Computed values

RuP (Pnma), no spin by r²SCAN → calculated density 8.16 g cm⁻³, cohesive energy Ec 5.46 eV per atom, density of states at the Fermi level 0.618 per eV per atom [measured: RuP (Pnma): density 8.194 g/cm³ (x-ray)]
CdSiSb2 (No. 122) by r2SCAN+rVV10 → computed minimum direct band gap 0.65 eV
Mg2CdS3 (No. 36) by G0W0 with spin-orbit coupling → computed band-gap energy 4.4 eV
MgWSiN4 (No. 148) by HSE → computed minimum direct band gap 2.85 eV
NaSrTa2O6 (R-3) by GGA-PBEsol → bulk modulus K 156 GPa
Ca2TiO3 (No. 71) by r²SCAN → net magnetic moment μ 0.0 μ_B/atom
Zr4Ni4GaGe2As (No. 121), (213) slab, spin-paired calculation by r²SCAN (remark: may be polar) → surface energy per unit area 2.2 J/m^2
SeO2 (P42/mbc) by HSE06, on the structure from r2SCAN+rVV10 → high-frequency dielectric constant (HSE06) 3.72
Sc4Nb4C3N5 (No. 166) by r²SCAN → cell volume per atom 11 Å^3/atom
Mg2Fe3GeSi2N8 (No. 1) by r2SCAN+DMFT at 600 K with a fixed double counting → relative change in resistivity for a tenfold reduction in the assumed scattering rate 37 %, S²σ (paramagnetic, DMFT, T = 600 K) 0.1 μW/(cm K²), κe(600 K) from paramagnetic DMFT 0.7 W/m·K
marcasite-type NiSb2, double counting: fixed, kelvin: 600, wavelength: 633 by r2SCAN+DMFT at 600 K with no U on the anions and a fixed double counting, paramagnetic, from the conductivity under 0.5 eV → DMFT plasma frequency from the optical conductivity below 0.5 eV 5.20 eV
Pd5Te4 (Pmm2) by r²SCAN → bulk modulus K 40 GPa
NaLa2Ga3GeAs4O2 (No. 156), temperature: 300 by r²SCAN → four-phonon scattering fraction for heat-carrying modes at 300 K from the Boltzmann transport equation with r2SCAN 8.2 %, phonon mean free path at 50% cumulative lattice thermal conductivity at 300 K (BTE, r2SCAN) 28.3 nm
InAsSe3 (No. 160) by r2SCAN+rVV10 → cell volume per atom 24 Å^3/atom
SrMgNiH4 (No. 198) by r²SCAN → bulk modulus K 52 GPa
Na2MgSi (No. 194) by HSE06+D3 → computed band-gap energy 0.3 eV